Computed values

Al2O3 with a crystalline Hf3WC4 metal gate; DFT (r2SCAN) (remark: a learned potential made the glass); vacuum work function of the electrode cleaved from the insulator: 3.325 eV; work per unit area to separate the interface without relaxation: 1.512 J m-2
HfO2 with a Ru3Zr metal gate; DFT (r2SCAN) (remark: a learned potential made the glass); vacuum work function of the electrode cleaved from the insulator: 3.823 eV; work per unit area to separate the interface without relaxation: 3.280 J m-2
Al2O3 with a largely disordered CrZr metal gate, interfacial oxygen 7 nm⁻²; DFT (r2SCAN) (remark: a learned potential made the glass); vacuum work function of the electrode cleaved from the insulator: 3.605 eV
largely disordered HfOs on amorphous Al2O3; DFT (r2SCAN) (remark: a learned potential made the glass); vacuum work function of the electrode cleaved from the insulator: 3.629 eV; work per unit area to separate the interface without relaxation: 4.733 J m-2
Al2O3 with a largely disordered Ti3Sr metal gate, interfacial oxygen 4.5 nm⁻²; DFT (r2SCAN) (remark: a learned potential made the glass); vacuum work function of the electrode cleaved from the insulator: 2.846 eV
HfO2 with a crystalline Ir metal gate, interfacial oxygen 2 nm⁻²; DFT (r2SCAN) (remark: a learned potential made the glass); vacuum work function of the electrode cleaved from the insulator: 6.121 eV; work per unit area to separate the interface without relaxation: 1.984 J m-2
HfO2 with a crystalline Zr3Mo metal gate; DFT (r2SCAN) (remark: a learned potential made the glass); vacuum work function of the electrode cleaved from the insulator: 3.770 eV; work per unit area to separate the interface without relaxation: 3.406 J m-2
HfNi on amorphous HfO2; DFT (r2SCAN) (remark: a learned potential made the glass); vacuum work function of the electrode cleaved from the insulator: 3.602 eV; work per unit area to separate the interface without relaxation: 3.489 J m-2
Al2O3 with a crystalline WN metal gate, interfacial oxygen 2 nm⁻²; DFT (r2SCAN) (remark: a learned potential made the glass); vacuum work function of the electrode cleaved from the insulator: 5.013 eV; work per unit area to separate the interface without relaxation: 2.892 J m-2
HfSiO4 with a crystalline PtRu metal gate; DFT (r2SCAN) (remark: a learned potential made the glass); vacuum work function of the electrode cleaved from the insulator: 5.334 eV; work per unit area to separate the interface without relaxation: 0.943 J m-2
HfSiO4 with a crystalline Hf3W metal gate, interfacial oxygen 7 nm⁻²; DFT (r2SCAN) (remark: a learned potential made the glass); vacuum work function of the electrode cleaved from the insulator: 3.601 eV; work per unit area to separate the interface without relaxation: 2.405 J m-2
crystalline Nb3MoC4 on amorphous Al2O3 with 7 O/nm² between them; DFT (r2SCAN) (remark: a learned potential made the glass); vacuum work function of the electrode cleaved from the insulator: 5.226 eV
Al2O3 with a largely disordered Zn3Mo metal gate, interfacial oxygen 4.5 nm⁻²; DFT (r2SCAN) (remark: a learned potential made the glass); vacuum work function of the electrode cleaved from the insulator: 4.628 eV
Al2O3 with a MgNi metal gate; DFT (r2SCAN) (remark: a learned potential made the glass); vacuum work function of the electrode cleaved from the insulator: 3.297 eV; work per unit area to separate the interface without relaxation: 1.611 J m-2
HfSiO4 with a largely disordered Ba3Nb metal gate, interfacial oxygen 2 nm⁻²; DFT (r2SCAN) (remark: a learned potential made the glass); vacuum work function of the electrode cleaved from the insulator: 2.411 eV; work per unit area to separate the interface without relaxation: 2.569 J m-2
HfO2 with a largely disordered Zr3La metal gate, interfacial oxygen 7 nm⁻²; DFT (r2SCAN) (remark: a learned potential made the glass); vacuum work function of the electrode cleaved from the insulator: 3.143 eV
ZrO2 with a crystalline HfN metal gate, interfacial oxygen 7 nm⁻²; DFT (r2SCAN) (remark: a learned potential made the glass); vacuum work function of the electrode cleaved from the insulator: 5.485 eV
HfO2 with a BiSi metal gate; DFT (r2SCAN) (remark: a learned potential made the glass); vacuum work function of the electrode cleaved from the insulator: 4.289 eV; work per unit area to separate the interface without relaxation: 0.629 J m-2
ZrO2 with a crystalline ReZr metal gate, interfacial oxygen 2 nm⁻²; DFT (r2SCAN) (remark: a learned potential made the glass); vacuum work function of the electrode cleaved from the insulator: 3.733 eV; work per unit area to separate the interface without relaxation: 4.449 J m-2
OsW on amorphous Al2O3; DFT (r2SCAN) (remark: a learned potential made the glass); vacuum work function of the electrode cleaved from the insulator: 4.527 eV; work per unit area to separate the interface without relaxation: 2.322 J m-2
HfO2 with a crystalline MoRh metal gate, interfacial oxygen 2 nm⁻²; DFT (r2SCAN) (remark: a learned potential made the glass); vacuum work function of the electrode cleaved from the insulator: 5.134 eV; work per unit area to separate the interface without relaxation: 2.629 J m-2
HfO2 with a crystalline Hf3WC4 metal gate, interfacial oxygen 4.5 nm⁻²; DFT (r2SCAN) (remark: a learned potential made the glass); vacuum work function of the electrode cleaved from the insulator: 4.976 eV
ZrO2 with an Al3Ta metal gate; DFT (r2SCAN) (remark: a learned potential made the glass); vacuum work function of the electrode cleaved from the insulator: 4.190 eV; work per unit area to separate the interface without relaxation: 2.057 J m-2